Calculated properties

Within r²SCAN, Cu6Al19S32 (space group Cm) (remark: the magnetic order is undecided) is found to have a net magnetic moment μ of 0.02 μ_B/atom.

Ta2FeOsAl2 (space group Cmcm) was studied in r²SCAN, where its highest magnetic moment on any atom equals 2.46 μ_B, its saturation magnetic polarisation J_s equals 0.00 T, its magnitude of the spin polarization at the Fermi level equals 0.00 % and its E(lowest non-FM order) − E(FM) equals -43 meV per magnetic atom.

Hg7Si12O24 (space group P6/mmm) was studied in HSE, where its V/N equals 21.1 Å3/atom.

Within r²SCAN, ZrTc (221) (space group Pm-3m) is found to have a work function φ of 3.84 eV.

Tl2Se2O7 (010) (space group C2/c) was studied in r2SCAN+rVV10, where its surface formation energy equals 0.28 J m⁻².

1T-VSe2 (space group P-3m1) (no spin) was studied in r2SCAN+rVV10, where its ΔH_f equals -0.80 eV atom⁻¹.

TbFeAl2 (space group Cmcm) was studied in r²SCAN, where its V/N equals 18.5 Å3/atom.

Within r²SCAN, Zr2IrAl3 (space group P6_3/mmc) is found to have a D_calc of 7.40 g cm⁻³, a decomposition energy (negative if stable) of 11 meV/atom, an energy of cohesion of 5.72 eV atom⁻¹ and a density of states at the Fermi energy of 0.53 per eV per atom.

Within band alignment in G0W0 (on r2SCAN's bands), Rb4Y3BiO8 (10-11) (space group P6_3/mmc) (remark: about 0.5 eV more on a face of like energy; a learned potential puts a cut that couldn't be used 0.08 J/m² lower) is found to have a G₀W₀ ionization energy (IE) of the lowest-energy facet of 4.82 eV and a G0W0 electron affinity of 0.30 eV.

Hf9N10 (space group P-1) was studied in r²SCAN, where its V/N equals 12.1 Å3/atom.

Within r2SCAN+rVV10, SrWO4 (space group I4_1/amd) is found to have a shear modulus of 23 GPa and a Young's modulus E of 62 GPa.

Within HSE, Sr6Bi2Se3 (space group C2/m) is found to have a calculated minimum direct band gap of 0.94 eV and a calculated band gap in the presence of spin-orbit coupling of 0.24 eV.

Within r²SCAN, TlMg12Zn3Se16 (space group I-43m) (remark: the magnetic order is undecided) is found to have a net magnetic moment μ of 0.00 μ_B/atom.

Within r²SCAN, Pt2Au3 (space group R-3m) is found to have a ΔH_f of 0.03 eV atom⁻¹.

Within HSE, InAl3N4 (space group Pmn21) is found to have a net magnetic moment μ of 0.00 μ_B/atom.

CdBeTe2 (space group Cc) was studied in HSE06 with spin-orbit coupling where it matters, averaged at 300 K, over all directions, where its HSE06 mean hole effective mass m_h* equals 0.49 m_e.

YBe2 (space group Fd-3m) was studied in r²SCAN, where its D_calc equals 3.89 g cm⁻³, its decomposition energy (negative if stable) equals 220 meV/atom, its energy of cohesion equals 3.83 eV atom⁻¹ and its density of states at the Fermi energy equals 0.35 per eV per atom.

Within r2SCAN+rVV10, ordered Ba0.25Sr0.75O2 (space group Cmmm) is found to have a shear modulus of 48 GPa and a Young's modulus E of 123 GPa.

Within r²SCAN, Al5GeP4 (space group R3m) is found to have a bulk modulus of 83 GPa.

Within r²SCAN, orthorhombic BeSiN2 (space group Pna2_1) is found to have a calculated minimum direct band gap of 5.97 eV.

B3ON2F (space group Cc) was studied in r2SCAN+rVV10, where its bulk modulus equals 50 GPa.

YPaO4 (space group Fd-3m) was studied in r²SCAN, where its V/N equals 13.0 Å3/atom.

AcS (space group Fm-3m) was studied in r2SCAN+rVV10, where its shear modulus equals 39 GPa and its Young's modulus E equals 100 GPa.

Within HSE, BaPuO3 (space group Pnma) is found to have a calculated E_g of 2.81 eV.

Within r²SCAN, Hf2CuZnGe2 (space group Immm) is found to have a net magnetic moment μ of 0.00 μ_B/atom.

Within r²SCAN, LaNdGa2O6 (space group P2_1/m) is found to have a ΔH_f of -2.94 eV atom⁻¹.

CuAlGe2N4 (space group Pc) was studied in DD-r2SCANH with spin-orbit coupling, where its calculated E_g equals 2.70 eV.

Li6MgTe4 (space group Cmcm) was studied in r²SCAN, where its calculated minimum direct band gap equals 2.99 eV.

MnRh5Al2 (space group P4/mmm) was studied in r²SCAN, where its bulk modulus equals 207 GPa.

HfMnP (space group P-62m) was studied in r²SCAN, where its D_calc equals 10.13 g cm⁻³, its energy of cohesion equals 5.33 eV atom⁻¹ and its density of states at the Fermi energy equals 0.426 per eV per atom.

Within r2SCAN+rVV10, K4MgTe3 (space group P21) is found to have a net magnetic moment μ of 0.00 μ_B/atom.

Within r²SCAN, ordered In1.5Ga0.5O3 (space group Ia-3) is found to have a ΔH_f of -1.87 eV atom⁻¹.